Q: What does RPBE give for the As–B complex (As_{Ge}–B_{Ge}) in germanium (Ge) (at the measured lattice, charge 0, C3v symmetry, local vibrational mode: the highest of 2, 2-fold degenerate)?
A: The harmonic wavenumber for a supercell of 64 lattice sites with single-k-point sampling is 558 1/cm.

Task: estimate the r2SCAN+rVV10 result for the band of the bend of OH bonded to Hf (one mode per cell) at the reacting site before the step O-H* + Ru(EtCp)(dmpd) → O-Ru(EtCp)* + Hdmpd (dmpd = 2,4-dimethylpentadienyl) on (-111) facet of monoclinic HfO2 hydroxylated to 2.3 terminal and 2.3 bridging OH sites per nm² (1.3 nm² cell) (remark: such values missed their lab check in r2SCAN+rVV10).
Answer: wave number (harmonic) 690 1/cm

Task: estimate the RPBE at r2SCAN's lattice result for the Ca–Si complex (Ca_{Y}–Si_{Y}) in C-type yttrium(III) oxide (charge 0, C1 symmetry, local vibrational mode: the 3rd highest of 4, mainly a stretch of O-Si) (remark: its lab check passed, but had no case like this).
Answer: wave number within the harmonic approximation 738 1/cm

Task: estimate the r2SCAN result for the N–O complex (N_{P}–O_{P}) in indium(III) phosphide (InP) (charge -1, C1 but nearly Cs symmetry, local vibrational mode: the 5th highest of 5).
Answer: wave number within the harmonic approximation 362 1/cm and harmonic LVM frequency (defect nitrogen as ¹⁵N instead of ¹⁴N) 353 1/cm

Q: What does RPBE at r2SCAN's lattice give for B on Ga's site next to In on Ga's site in wurtzite GaN (P63mc) (charge 0, C1 symmetry, local vibrational mode: the 2nd highest of 7 found about its light atoms) (remark: the defect has a further local mode, which wasn't calculated; may lie within the host's longitudinal optical band)?
A: The wave number within the harmonic approximation is 759 1/cm.

Task: estimate the rev-vdW-DF2 result for the band of the symmetric C-H stretch of CH3 bonded to Si (3 modes per cell) at the reacting site before the step O-SiMe3* + Sn(NMe2)4 → O-Sn(NMe2)3* + SiMe3(NMe2) (earlier: SiMe3(NMe2) binds at O-H and loses NMe2 as HNMe2) on alpha-cristobalite SiO2 (101) surface carrying 4.9 × 10¹⁴ single silanols/cm² (1.6 nm² cell) (remark: such values missed their lab check in r2SCAN+rVV10).
Answer: intensity-weighted harmonic frequency ΣI_iω_i/ΣI_i 2931 1/cm

Q: What does r2SCAN+rVV10 give for the band of the O-H stretch of OH bonded to Ga (the higher in wavenumber of 2 such; one mode per cell) at the reacting site after the step O-H* + SiMe3(NMe2) → O-SiMe3* + HNMe2 on (110) face of GaAs whose topmost Ga atoms each carry one OH and whose topmost As atoms each carry one H (1.4 nm² cell) (remark: the product may have lower forms)?
A: The wave number (harmonic) is 3783 1/cm, the anharmonic frequency (Morse estimate) is 3595 1/cm and the harmonic band position after H → D exchange is 2754 1/cm.

Task: estimate the r2SCAN+rVV10 result for the band of the C-H stretch of CH bonded to two C and Ru (4 modes per cell) at the reacting site after the step Si-H* + Ru(EtCp)(dmpd) → Si-Ru(EtCp)* + Hdmpd (dmpd = 2,4-dimethylpentadienyl) on Si(100)-(2×1), with one H on each dimer atom (1.2 nm² cell) (remark: the product may have lower forms).
Answer: intensity-weighted harmonic frequency ΣI_iω_i/ΣI_i 3214 1/cm, anharmonic frequency (Morse estimate) 3088 1/cm and harmonic band position after H → D exchange 2380 1/cm

Q: What does rev-vdW-DF2 give for the band of the O-H stretch of hydrogen-bonded OH bonded to two Al (2 modes per cell) at the reacting site before the step O-H* + (O)2HfCl2* → (O)3HfCl* + HCl (earlier: HfCl4 binds at O-H and loses Cl as HCl, then the grafted group loses Cl as HCl to another O-H) on surface-hydroxylated α-Al2O3(0001) with bridge-bonded OH at an areal density of 15.3 nm⁻² (1.4 nm² cell) (remark: such values missed their lab check in r2SCAN+rVV10)?
A: The intensity-weighted harmonic frequency ΣI_iω_i/ΣI_i is 3456 1/cm.

Q: What does PBEsol at r2SCAN's lattice give for the Si–Ta complex (Si_{Hf}–Ta_{Hf}) in hafnium zirconate (HfZrO4) (Pc) (polar orthorhombic phase, Hf and Zr in alternate (001) planes, charge +1, C1 symmetry, local vibrational mode: the 3rd highest of 3) (remark: its lab check passed, but had no case like this; may lie within the host's longitudinal optical band)?
A: The wave number within the harmonic approximation is 786 1/cm.

Task: estimate the rev-vdW-DF2 result for the band of the bend of NH bonded to two Si (mixed with the antisymmetric Si-N stretch of NH bonded to two Si; the lower in wavenumber of 2 such; one mode per cell) at the reacting site after the step Ru(dmbd)(CO)3 → Ru(dmbd)(CO)2* + CO (dmbd = 2,3-dimethylbutadiene) on β-Si3N4(0001) with 6.0 NH2 and 6.0 NH per nm² (1.5 nm² cell) (remark: such values missed their lab check in r2SCAN+rVV10; the product may have lower forms).
Answer: wave number (harmonic) 1128 1/cm

Q: What does r2SCAN give for the As–C complex (As_{C}–C_{i}) in carbon (C) (Fd-3m) (charge -1, Cs symmetry, further mode above the host's phonon bands: the 3rd highest of 3 calculated, largest on a C with 4 C as neighbours) (remark: the defect has a further local mode, which wasn't calculated)?
A: The wave number within the harmonic approximation is 1413 1/cm.

Task: estimate the r2SCAN+rVV10 result for the band of the bend of SiH bonded to three C (mixed with the Si-C stretch of C bonded to four Si; the highest in wavenumber of 3 such; one mode per cell) at the reacting site after the step SiH4(g) → SiH3* + H* (at two bonded surface atoms (bare Si and bare C)) on otherwise H-terminated 4H-SiC(11-20) (1.1 nm² cell) (remark: the product may have lower forms).
Answer: wave number (harmonic) 911 1/cm

Task: estimate the r2SCAN+rVV10 result for the band of the torsion of CH3 bonded to N (mixed with the symmetric Ru-N stretch of N bonded to two C and two Ru; motion of the slab's own bonds; one mode per cell) at the reacting site after the step SiMe3(NMe2) → SiMe3* + NMe2* on Ru(0001), with a quarter layer of O in hcp hollows (2×2) (1.0 nm² cell) (remark: such values missed their lab check in r2SCAN+rVV10; the product may have lower forms).
Answer: wave number (harmonic) 350 1/cm and harmonic band position after H → D exchange 316 1/cm

Task: estimate the r2SCAN+rVV10 result for the band of the rock of CH2 bonded to C and Ir (mixed with the rock of CH3 bonded to C; 2 modes per cell) at the reacting site after the step ZnEt* → Zn* + Et* (earlier: ZnEt2 dissociates at its bond to Et) on clean Ir(111) (1.0 nm² cell) (remark: such values missed their lab check in r2SCAN+rVV10; noisy force constants; the product may have lower forms).
Answer: intensity-weighted harmonic frequency ΣI_iω_i/ΣI_i 659 1/cm and harmonic band position after H → D exchange 492 1/cm

Task: estimate the RPBE at r2SCAN's lattice result for the C–Nb complex (C_{O}–Nb_{Zr}) in monoclinic zirconium oxide (charge +3, at a 3-fold site of O, C1 symmetry, local vibrational mode: the only one) (remark: its lab check passed, but had no case like this).
Answer: wave number within the harmonic approximation 906 1/cm